Simulation summary

Formula & Symmetry & System & experiment & Functional & Remark & Result \\
\hline
tetragonal AgHfGe$_{2}$(101) surface & #129 & film 7.1 angstroms in thickness & - & r²SCAN & - & density of states within about 0.2 eV of the Fermi level 0.381 states/eV per atom \\
orthorhombic Pt$_{6}$Pd$_{2}$W & #71 & - & - & r²SCAN & - & calculated band gap 0.00 eV \\
RhTa$_{8}$ & - & film, in (110) orientation,, approx. thickness 14 Å, V instead of the outermost Ta & - & r²SCAN & - & density of states within about 0.2 eV of the Fermi level 1.074 states/eV per atom; spin polarisation near the Fermi level 7.25 %; largest spin moment on one atom 2.455 μB \\
monoclinic In$_{3}$Sc$_{2}$YN$_{6}$ & #8 & $\mathrm{V_{Sc}}^{0}$ defect (site 1 of 2), 24-site supercell & - & TPSS & - & net spin moment of the cell 2.979 μB; largest spin moment on one atom 0.336 μB \\
monoclinic InAgSr$_{6}$ & #12 & $\mathrm{In_{Sr}}^{0}$ defect (13-fold site), 32-site supercell & - & vdW-DF3-opt1 & - & density of states within about 0.4 eV of the Fermi level 0.986 states/eV per atom \\
monoclinic RuP$_{4}$(010) surface & - & film 7.0 angstroms in thickness & bulk RuP4 (r, CdP4 type, P21/c): band gap 0.38 eV (powder, 300 to 500 K, thermal gap, twice the resistivity activation energy, resistivity vs temperature) & HSE06 & - & calculated smallest direct gap 0.883 eV \\
ScSbSe & - & film, in (110) orientation,, about 11 Å thick, orientation given in the ordered crystal's axes, with aluminum in place of the outermost scandium & - & r²SCAN & - & calculated band gap 0.00 eV \\
tetragonal SnSrRb$_{2}$Te$_{4}$(001) surface & #121 & film 15.9 angstroms in thickness & - & SevenNet-0 (machine-learned potential) & - & surface energy 0.27 J/m² \\
NiYMg$_{2}$ & - & film, in (001) orientation,, about 12 Å thick, orientation given in the ordered crystal's axes, with indium in place of the outermost magnesium & - & PBEsol & - & work function 4.03 eV \\
monoclinic Zn$_{2}$Hg$_{3}$Se$_{2}$Te$_{3}$(010) surface & #8 & film 4.3 angstroms in thickness & - & HSE06 & - & ionization potential 5.80 eV \\
trigonal PtZrSe$_{2}$Te$_{2}$ & #156 & $\mathrm{As_{Se}}$ defect (next to 3 Zr), 1 of 8 replaced & - & vdW-DF-C09 & doubtful: it includes the strain energy of another functional's geometry & substitution energy 1.23 eV \\
monoclinic RuTa$_{3}$Se$_{8}$ & #8 & - & - & MS-B86bl & - & density of states within about 0.4 eV of the Fermi level 0.423 states/eV per atom \\
rhombohedral Zn$_{6}$CdTe$_{7}$ & #160 & $\mathrm{V_{Zn}}^{0}$ defect (site 1 of 6), 42-atom host supercell, chemical potentials taken from the elemental phases & - & PBEsol & - & formation energy 2.09 eV \\
stannite-type ZnCu$_{2}$GeSe$_{4}$ & - & $\mathrm{Fe_{Cu}}$ defect, 1 of 8 replaced & undoped ZnCu2GeSe4 (tetragonal): band gap 1.63 eV & HISS & - & calculated widest gap near the Fermi level 0.819 eV; calculated gap between filled and empty levels 0.819 eV; net spin moment of the cell 3 μB; largest spin moment on one atom 2.859 μB \\
orthorhombic YLaTe$_{2}$O$_{2}$ & #41 & - & - & r²SCAN & - & volume 22.3 Å³ per atom \\
tetragonal Ti$_{5}$SbP$_{2}$ & #140 & $\mathrm{Cl_{P}}$ defect, 12.5% Cl doping & - & r²SCAN & - & density of states within about 0.4 eV of the Fermi level 0.575 states/eV per atom \\
Ni$_{5}$V & - & film, in (110) orientation,, roughly 9 Å in thickness, corresponding to a {311} face of the cubic parent & - & PBEsol & - & lattice constant a 4.292 Å; lattice constant b 4.960 Å; mean distance to the nearest neighbour 2.399 Å; height between the outermost atoms 8.180 Å \\
tetragonal MnTaTi$_{2}$ & #123 & $\mathrm{Zr_{Ti}}$ defect, 1 of 16 replaced & - & r²SCAN & - & density of states within about 0.4 eV of the Fermi level 0.958 states/eV per atom \\
rhombohedral MoSrF$_{6}$ & #148 & - & - & HSE06 & - & formation energy -3.21 eV per atom \\
tetragonal Co$_{2}$RhHf$_{3}$ & #123 & - & - & PBEsol+DMFT & - & largest lasting moment of a d shell in the paramagnet 0.435 μB; largest instantaneous moment of a d shell 1.465 μB \\
tetragonal V$_{2}$AuCuAg$_{4}$Te$_{8}$ & #119 & - & - & DSH & - & median energy of the optical transitions 4.580 eV \\
NiAs-type AlP & #194 & $\mathrm{Ir_{Al}}$ defect, 2.78% Ir doping & - & HISS & doubtful & density of states within about 0.4 eV of the Fermi level 0.101 states/eV per atom \\
Ir3Zn & P-6m2 & (11-20) surface, 6.8 Å film & - & r²SCAN & - & work function 4.65 eV \\
monoclinic Ni$_{6}$CoFe$_{3}$(010) surface & #11 & film 4.0 angstroms in thickness & - & r²SCAN & - & mean distance to the nearest neighbour 2.383 Å; distance between the film's outermost nuclei 2.068 Å; shortest distance between two atoms 2.359 Å \\